Calculated properties

Task: estimate the transition-state theory on r2SCAN+rVV10 result for the reaction O-SiH(NMe2)2* + H2O + H2O → O-SiH(NMe2)(OH)* + HNMe2 + H2O (co-reactant's ligand exchange; following O-H* + SiH(NMe2)3 → O-SiH(NMe2)2* + HNMe2; the grafted Si is bonded to one O of the surface) on α-cristobalite SiO2(101) with 4.9 single silanols per nm² (1.63 nm² cell) (remark: this method missed its lab check on barriers; the products lie above the transition state).
Answer: common logarithm of the rate constant in s⁻¹ for the adsorbed reactant to cross the barrier at 100 °C -2.4, common logarithm of the rate constant in s⁻¹ for the adsorbed reactant to cross the barrier at 200 °C 0.3, common logarithm of the rate constant in s⁻¹ for the adsorbed reactant to cross the barrier at 300 °C 2.1 and common logarithm of the rate constant in s⁻¹ for the adsorbed reactant to cross the barrier at 400 °C 3.3

Q: What does transition-state theory on RPBE//r2SCAN+rVV10 give for the reaction CH3* + H* → CH4(g) (recombinative desorption) at the two atoms of the upper terrace's last dimer (Ge-CH3 and Ge-H) on (001)-oriented silicon with an otherwise bare 2×1 surface and rebonded SB step edges (4.73 nm² surface cell) (remark: r2SCAN+rVV10 missed its lab check on barriers; a higher saddle may lie on the way; other bonds change too; the steps were kept buckled, though a level form with spins is lower in some methods; the surface rearranged as it relaxed)?
A: The log k (base 10, s⁻¹), 400 °C is -1.0, the log k (base 10, s⁻¹), 600 °C is 2.4, the log k (base 10, s⁻¹), 800 °C is 4.5 and the log k (base 10, s⁻¹), 1000 °C is 5.9.

Q: What does transition-state theory on r2SCAN+rVV10 give for the reaction SiH2Cl2(g) → SiHCl2* + H* (dissociative adsorption) at neighbouring atoms of two dimers in one row (bare Si and bare Si) on Si(001)-(2×1) with all other surface sites capped by H (2.36 nm² surface cell) (remark: this method missed its lab check on barriers; a barrierless path may exist)?
A: The common logarithm of the rate constant in s⁻¹ for the adsorbed reactant to cross the barrier at 800 °C is 12.1 and the common logarithm of the rate constant in s⁻¹ for the adsorbed reactant to cross the barrier at 1000 °C is 12.2.